Simulation summary

* monoclinic strontium peroxide (#15), (010) facet, slab thickness = 7.6 Å: HSE06 hybrid DFT mean distance to the nearest neighbour 1.782 Å, distance between the film's outermost nuclei 5.749 Å, shortest distance between two atoms 1.455 Å
* tetragonal Zr2InAl (#119), (100) facet, slab thickness = 4.1 Å: r2SCAN meta-GGA mean distance to the nearest neighbour 2.829 Å, distance between the film's outermost nuclei 2.409 Å, shortest distance between two atoms 2.754 Å